Computed values

With LDA, we obtain for Cu2VS4 [P-42m] a formation energy of -0.63 eV per atom.